Formula, Symmetry, Case, Method, Result
L12 Pt3Mn(111) surface, -, film 6.7 angstroms in thickness, DFT (PBEsol), density of electronic states g(E) within roughly 0.2 eV on either side of the Fermi level 1.102 states/eV per atom; maximum local spin moment 3.943 μB
Al3ZnC3, R3m, -, DFT (PBEsol), a-axis length 3.379 angstrom; unit-cell parameter c 24.75 angstrom